DFT results

formula & symmetry & system & measured & theory & remark & result \\
\hline
SrMn₂GaGe (103) & I4mm & - & - & r2SCAN meta-GGA & - & E_surf 1.02 J/m^2 \\
Al5Sb4P & P-4m2 & - & - & r²SCAN+rVV10 & - & volume per atom 27.2 Å³ per atom \\
Ti₂SnO₅ & C2/m & - & - & r²SCAN+rVV10 & - & density 4.68 g/cm3; energy relative to competing phases 46 meV per atom; atomization energy per atom 6.30 eV per atom \\
AuHfTiO₅ & P2₁/c & - & - & r²SCAN+U & - & density 8.31 g/cm3; energy relative to competing phases 43 meV per atom \\
GaVO₃ & C2/m & - & - & r²SCAN+U & - & theoretical energy gap 1.24 eV \\
Ba₂V₃MoAs₄ & P4/nmm & - & - & r2SCAN meta-GGA & - & density 6.18 g/cm3; energy relative to competing phases 27 meV per atom; atomization energy per atom 4.34 eV per atom; total DOS at the Fermi energy 0.43 per eV per atom \\
YTa₃N₆ & R3 & - & - & r2SCAN meta-GGA & - & density 9.78 g/cm3; energy relative to competing phases 54 meV per atom; atomization energy per atom 7.06 eV per atom \\
Ba3Pb2(BO3)3Cl & C2221 & - & - & a fit to the RPA's screening (on r²SCAN's bands) & - & range-separation parameter 1.31 Å⁻¹ \\
Na₄InO₂F₃ & R3̄m & - & - & r2SCAN meta-GGA & - & formation energy from the elements -2.54 eV per atom \\
CaB₂O₄ & P2₁/c & - & CaB2O4 (Pbcn): formation enthalpy = -2022.1 kJ/mol (298 K) & r2SCAN meta-GGA & - & formation energy from the elements -2.90 eV per atom \\
Sm2MoMn3Ge4 & Pm & (100) surface & - & r2SCAN meta-GGA & - & E_surf 0.95 J/m^2 \\
MnCu₃Al₄ & R3̄m & - & - & r2SCAN meta-GGA & - & bulk modulus 108 GPa \\
IrTaO4 & I41md & - & - & r2SCAN meta-GGA & - & density 10.66 g/cm3; energy relative to competing phases 95 meV per atom; atomization energy per atom 6.47 eV per atom \\
LiCrO₂ & Cmc2₁ & - & - & r²SCAN+U & - & theoretical min. direct gap 3.48 eV \\
CaFe₂(CO₃)₄ & P1̄ & - & - & r2SCAN meta-GGA & - & volume per atom 11.1 Å³ per atom \\
CoRh2 & Pnma & - & - & r2SCAN meta-GGA & - & shear modulus 101 GPa; elastic modulus 264 GPa \\
Ga3Al2N5 & P21 & - & - & r2SCAN meta-GGA & - & density 5.04 g/cm3; energy relative to competing phases 3 meV per atom; atomization energy per atom 5.01 eV per atom \\
PbGe₂O₆ & P2₁2₁2 & - & - & r2SCAN meta-GGA & - & net magnetization 0.00 μB/atom \\
Zr₃Ti₂Mn₃ & P6₃/mcm & - & - & r2SCAN meta-GGA & - & max. atomic moment 3.30 μ_B; magnetization 0.35 T; absolute DOS spin polarization at EF 1 %; energy of the lowest non-ferromagnetic order relative to the ferromagnetic state 59 meV per magnetic atom \\
CuHf2O5 & P-1 & - & - & r2SCAN meta-GGA & - & density 9.29 g/cm3; energy relative to competing phases 41 meV per atom; atomization energy per atom 6.86 eV per atom \\
Ga₂AlB₃ & P3̄ & - & - & r2SCAN meta-GGA & - & volume per atom 12.9 Å³ per atom \\
CoSnF₄ & I4/mcm & - & - & r²SCAN+U+rVV10 & - & net magnetization 0.00 μB/atom \\
Rb₃MnGa₂O₆(OH)₄ & P2 & - & - & r2SCAN meta-GGA & - & formation energy from the elements -1.58 eV per atom \\
LiYV2O6 & P42/nmc & - & - & r2SCAN meta-GGA & - & volume per atom 10.0 Å³ per atom \\
orthorhombic-I HfO₂ & Pbca & - & HfO2 (phase not stated): density = 10.1 g/cm³ & derived from the RPA on the volume (on r²SCAN's orbitals) & - & ρ_RPA 10.66 g/cm3 \\
Fe₄NiRh & P4/mmm & double counting: fixed, bands: r2scan, kelvin: 600 & - & r²SCAN+DMFT at 600 K with a fixed double counting & - & DMFT magnetic-ion character of the band-edge states (lesser of the two edge values, 0 if there is no gap or a broad band defines it) 0.00 %; site-averaged persistent magnetic moment μ_Fe in DMFT 2.23 μ_B \\
Ti₂Al₂C₃O & P3̄m1 & - & - & HSE06 hybrid DFT & - & theoretical energy gap 0.00 eV \\
Zn₂SiO₄ & I4/mmm & no spin & Zn2SiO4 (willemite, R-3): density = 3.9 g/cm³ & r2SCAN meta-GGA & - & density 5.76 g/cm3; atomization energy per atom 4.52 eV per atom \\
MgCr₂ZrTe₅ & P6₃mc & - & - & r²SCAN+rVV10 & - & formation energy from the elements -0.67 eV per atom \\
SnSbTe & P-3m1 & - & - & r2SCAN meta-GGA & - & volume per atom 33.8 Å³ per atom \\
Sr2ZnO2(SeO4) & Pca21 & - & - & r2SCAN meta-GGA & - & volume per atom 15.2 Å³ per atom \\
ReCoCu₂AuGe & Pmma & - & - & r2SCAN meta-GGA & the magnetic order is undecided & max. atomic moment 1.86 μ_B; magnetization 0.16 T; absolute DOS spin polarization at EF 14 %; energy of the lowest non-ferromagnetic order relative to the ferromagnetic state 0.0 meV per magnetic atom \\